Simulation summary

According to HSE, a complex of an oxygen monovacancy and an oxygen monovacancy in alpha-quartz silicon(IV) oxide (charge +1, spin 1/2, about C1 symmetry, nucleus: O with 2 Si at 1.61 to 1.62 Å, 3.41 Å from the atom with the most spin) (remark: this charge is never the stable one) has a net p spin on the atom (in its PAW sphere) of 0.005 electrons.
At the HSE level, W on Hf's site in monoclinic HfO2 (space group P21/c) (charge -1, spin 3/2, about C1 symmetry, nucleus: O with 3 Hf at 2.12 to 2.26 Å and 1 W at 2.22 Å, 2.22 Å from the atom with the most spin) shows a net p spin on the atom (in its PAW sphere) of 0.018 electrons.
According to HSE, a complex of germanium substituting for silicon and a hydrogen interstitial defect in β-trisilicon tetranitride (space group P6<sub>3</sub>/m, #176) (charge 0, spin 1/2, about Cs symmetry, nucleus: N with 3 Si at 1.75 to 1.77 Å, 2.47 Å from the atom with the most spin) (remark: this charge is never the stable one) has a net p spin on the atom (in its PAW sphere) of 0.052 electrons.
According to HSE, boron substituting for germanium in alpha-quartz germanium(IV) oxide (charge 0, spin 1/2, about C1 symmetry, nucleus: O with 2 Ge at 1.74 to 1.75 Å, 2.89 Å from the atom with the most spin) has a net p spin on the atom (in its PAW sphere) of 0.009 electrons.
According to HSE, a vacancy of Al in theta-Al2O3 (space group C2/m) (charge 0, spin 3/2, on the Al site with 4 O at a mean 1.77 Å, about C2 symmetry, nucleus: O with 3 Al at 1.75 to 1.85 Å, 2.7 Å from the atom with the most spin, mean of 2 alike) (remark: the ground state is unsure) has a net p spin on the atom (in its PAW sphere) of 0.018 electrons.
At the HSE level, platinum substituting for gallium in indium gallium zinc oxide (space group P2/m, #10) (Ga and Zn ordered in rows, charge +2, spin 1/2, about C1 symmetry, nucleus: O with 1 Pt at 1.91 Å, 1 Ga at 1.93 Å and 1 Zn at 2.13 Å, 1.91 Å from the atom with the most spin) shows a net p spin on the atom (in its PAW sphere) of 0.110 electrons.
At the HSE level, a complex of a nitrogen monovacancy and a hydrogen interstitial defect in disilicon dinitride oxide (space group Cmc2<sub>1</sub>, #36) (charge -1, spin 1/2, about C1 symmetry, nucleus: O with 2 Si at 1.62 to 1.66 Å, 1.66 Å from the atom with the most spin) (remark: this charge is never the stable one) shows a net p spin on the atom (in its PAW sphere) of 0.011 electrons.
According to HSE, carbon substituting for nitrogen in aluminium nitride (charge +1, spin 1, about C1 symmetry, nucleus: N with 4 Al at 1.85 to 1.92 Å, 3.14 Å from the atom with the most spin, mean of 2 alike) has a net p spin on the atom (in its PAW sphere) of 0.038 electrons.
According to HSE, Sb on N's site in wurtzite GaN (space group P63mc) (charge +2, spin 1, about C1 symmetry, nucleus: N with 4 Ga at 1.91 to 1.98 Å, 3.16 Å from the atom with the most spin) (remark: the ground state is unsure) has a net p spin on the atom (in its PAW sphere) of 0.073 electrons.
According to HSE, nitrogen substituting for oxygen in zinc monoxide (charge +2, spin 1/2, about Cs symmetry, nucleus: N with 1 O at 1.36 Å and 3 Zn at 1.93 to 2.13 Å, part of the defect and with the most spin) (remark: this charge is never the stable one) has a net p spin on the atom (in its PAW sphere) of 0.344 electrons.
At the HSE level, a nitrogen monovacancy in h-boron nitride (at the measured lattice, charge 0, spin 1/2, about Cs symmetry, nucleus: N with 3 B at 1.44 to 1.48 Å, 2.81 Å from the atom with the most spin, mean of 2 alike) shows a net p spin on the atom (in its PAW sphere) of -0.002 electrons.
At the HSE level, a nitrogen interstitial defect in β-gallium sesquioxide (space group C2/m, #12) (charge +1, spin 1, about Cs symmetry, nucleus: O with 3 Ga at 1.84 to 1.92 Å, 2.69 Å from the atom with the most spin, mean of 2 alike) shows a net p spin on the atom (in its PAW sphere) of 0.022 electrons.